DFT results

| formula | symmetry | system | functional | result |
|---|---|---|---|---|
| Ti4Co7Ge6 | Im-3m | Sn substituting for Co (6-fold site), 1 in 14 | WC | D(E) averaged from about 0.4 eV below to about 0.4 eV above EF 0.928 states/eV per atom; largest single-site spin moment (m_max) 0.000 μ_B |
| La3Mg3PdPt2(10-10) surface | P-62m, #189 | 19.8 Å slab | DFT-HSE06 | work function Φ 2.68 eV |